Computed values

compound & space group & method & unscreened plasma energy of free electrons [eV] & least unscreened plasma energy over polarisations [eV] & lowest plasmon [eV] & sunlight absorbed by an opaque piece [%] & daylight through a 10 nm film [%] & width of hyperbolic range [eV] \\
\hline
SnRuSe & P21/c & r2SCAN meta-GGA & 2.59 & 2.13 & 18.86 & 53 & 28 & 0.00 \\